DFT results

MoSi [Cmcm]; DFT-r2SCAN; ρλ figure of merit along the worst transport axis: 22.2 ×10⁻¹⁶ Ω m²